Calculations on W2AlC (space group P63/mmc) with WC yield a density of states N(E) averaged over approximately EF ± 0.2 eV of 0.641 states/eV per atom. Calculations on BaAuZn2Sn (space group I4mm) with HSE06 yield a density of states N(E) averaged over approximately EF ± 0.2 eV of 0.326 states/eV per atom. With PBEsol, we obtain for TaRh4Al5 (space group P4/mmm) (keeping the TaNi4Al5 lattice) a density of states N(E) averaged over approximately EF ± 0.2 eV of 0.294 states/eV per atom. With HSE06, we obtain for TiSb2 (space group P4/nmm) a density of states N(E) averaged over approximately EF ± 0.2 eV of 0.374 states/eV per atom. With r2SCAN, we obtain for TiZnBi (space group I4/mmm) (applied [110]–[001] shear of +3.6%) a density of states N(E) averaged over approximately EF ± 0.2 eV of 0.568 states/eV per atom, an E(ε) − E(0) of 3.788 meV atom⁻¹ and a σ_shear of 1.648 GPa. With AM05, we obtain for RuRhPtAl3 (space group Amm2) a density of states N(E) averaged over approximately EF ± 0.2 eV of 0.221 states/eV per atom. With HSE06, we obtain for BaPdPbSi2 (space group I4mm) a density of states N(E) averaged over approximately EF ± 0.2 eV of 0.311 states/eV per atom. With rVV10, we obtain for TiNbSe4 (space group P2/m) (under biaxial strain of +2% in the (001) plane, other dimensions fixed) a density of states N(E) averaged over approximately EF ± 0.2 eV of 0.594 states/eV per atom, an E(ε) − E(0) of 7.696 meV atom⁻¹ and a direction-averaged in-plane stress σip (positive for tension) of 2.559 GPa.